First-principles data

Within HSE06, the arsenic–vacancy pair in cubic diamond (carbon) (charge 0, spin 1/2, about C2h symmetry, nucleus: C with 4 C at 1.52 to 1.56 Å, 1.52 Å from the atom with the most spin, mean of 4 alike) is found to have a ¹³C isotropic hyperfine parameter a_iso of -6.16 MHz, a ¹³C anisotropic hyperfine parameter b (A∥ = a + 2b) of 1.89 MHz, a ∫(ρ↑ − ρ↓) dV over the atom's Voronoi cell of 0.008 electrons, a spin-up minus spin-down s occupation in the atom's PAW sphere of -0.001 electrons and an integrated p spin density inside the atomic PAW sphere of 0.005 electrons. A carbon interstitial defect in zinc-blende gallium monoarsenide (space group F-43m) (charge 0, spin 1, about Cs symmetry, nucleus: C with 1 As at 1.84 Å and 2 Ga at 1.97 Å, part of the defect and with the most spin) was studied in PBEsol on HSE06 geometries, where its ¹³C isotropic hyperfine parameter a_iso equals 31.8 MHz, its ¹³C anisotropic hyperfine parameter b (A∥ = a + 2b) equals 24.3 MHz and its ∫(ρ↑ − ρ↓) dV over the atom's Voronoi cell equals 0.689 electrons. Within DD-PBE0 on HSE06 geometries, copper replacing silicon in 4H-carborundum (4H polytype, charge -1, spin 1, on the hexagonal site of Si, about C3v symmetry, nucleus: C with 3 Si at 1.82 Å and 1 Cu at 2.00 Å, 2.0 Å from the atom with the most spin) (remark: not fully relaxed) is found to have a ¹³C isotropic hyperfine parameter a_iso of -3.07 MHz, a ¹³C anisotropic hyperfine parameter b (A∥ = a + 2b) of -0.44 MHz and a ∫(ρ↑ − ρ↓) dV over the atom's Voronoi cell of 0.033 electrons. Carbon replacing silicon neighboring carbon replacing silicon in beta-trisilicon tetranitride (charge -1, spin 1/2, about C1 symmetry, nucleus: C with 3 N at 1.29 to 1.47 Å, part of the defect, 3.67 Å from the atom with the most spin) was studied in DD-PBE0 on HSE06 geometries (remark: this charge is never the stable one), where its ¹³C isotropic hyperfine parameter a_iso equals 3.96 MHz, its ¹³C anisotropic hyperfine parameter b (A∥ = a + 2b) equals 3.25 MHz and its ∫(ρ↑ − ρ↓) dV over the atom's Voronoi cell equals 0.027 electrons. Within PBEsol on HSE06 geometries, nitrogen replacing oxygen neighboring carbon replacing oxygen in α-quartz silicon(IV) oxide (space group P3_221) (charge 0, spin 1/2, about C1 symmetry, nucleus: C with 1 N at 1.45 Å and 2 Si at 1.86 to 1.87 Å, part of the defect and with the most spin) is found to have a ¹³C isotropic hyperfine parameter a_iso of 44.3 MHz, a ¹³C anisotropic hyperfine parameter b (A∥ = a + 2b) of 55.9 MHz and a ∫(ρ↑ − ρ↓) dV over the atom's Voronoi cell of 0.611 electrons.